Y6In2N [Fm-3m], Ge substituting for In, 1 in 8
functional: HSE06
DOS near E_F (about ±0.4 eV): 0.662 states/eV per atom